According to CCSD(T)//ωB97X-D3(BJ), the gas-phase dissociative electron attachment e⁻ + MoMeCl5 → MoMeCl4⁻ + Cl (remark: not checked against measurements; a large triples correction) has a 0 K thermochemical limit for the reaction of -2.36 eV.
At the B2GP-PLYP-D3(BJ)//ωB97X-D3(BJ) level, the gas-phase ion-pair formation e⁻ + TeMe(NEt2) → Te(NEt2)⁺ + CH3⁻ + e⁻ (remark: not checked against measurements; a ground state's spin is unsure) shows a 0 K thermochemical limit for the reaction of 9.24 eV.
At the CCSD(T)//ωB97X-D3(BJ) level, the gas-phase dissociative ionization e⁻ + AcOtBu → CH3C(O)OC(CH3)2 + CH3⁺ + 2 e⁻ (parent molecule: tert-butyl acetate) shows a 0 K thermochemical limit for the reaction of 13.58 eV.
At the CCSD(T)//ωB97X-D3(BJ) level, the gas-phase dissociative electron attachment e⁻ + BMe2(Me-amd) → BMe(Me-amd)⁻ + CH3 (Me-amd: N,N'-dimethylacetamidinato) (remark: not checked against measurements) shows a 0 K thermochemical limit for the reaction of 3.23 eV.